DFT results

PW6B95-D3(BJ)//ωB97X-D3(BJ) gives the pre-reaction complex of the gas-phase ligand exchange WOF4 + AlH(CH3)2 → WH(O)F3 + Al(CH3)2F (spin-zero state) (remark: not checked against measurements) an enthalpy at 298 K relative to the separated reactants of -103.5 kJ/mol. r²SCAN predicts that defect complex V_O + 2 H near the heterointerface of an amorphous Al2O3 film on amorphous InGaZnO4 (at a depth of 5.1 Å in amorphous Al2O3 from interface 1) (remark: one site in one model; a nearby site is lower; a lower state of another sort isn't counted; a lower structure may be missing; the passivant doesn't stay bonded at the defect; not checked against measurements) has a binding energy (positive if bound) relative to 2 separate atoms of interstitial H 5.2 Å into the amorphous Al2O3 (Fermi level at the VBM of amorphous InGaZnO4) of -0.29 eV and a binding energy (positive if bound) relative to 2 separate atoms of interstitial H 5.2 Å into the amorphous Al2O3 (Fermi level at mid-gap of amorphous InGaZnO4) of -0.29 eV. RPBE//rev-vdW-DF2 predicts that cleavage of hydrogen from surface-bound CH3CH2CHC, with CH3CHCHC and H both staying adsorbed, on tetragonal WSi2(112) terminated by silicon has an activation barrier from the adsorbed reactant of 0.37 eV. r²SCAN gives defect complex V_O + 2 H near the heterointerface of an amorphous HfO2 film on amorphous InGa3Zn2O8 (at a depth of 6.3 Å in amorphous InGa3Zn2O8 from interface 1) (remark: one site in one model; a nearby site is lower; a lower state of another sort isn't counted; a lower structure may be missing; the passivant doesn't stay bonded at the defect; the defect moves or rebonds away from this site; includes a wider rearrangement of the stack; not checked against measurements) a passivation reaction energy (negative if exothermic) exchanging atoms with H2 molecules (Fermi level at mid-gap of amorphous InGa3Zn2O8) of -3.03 eV.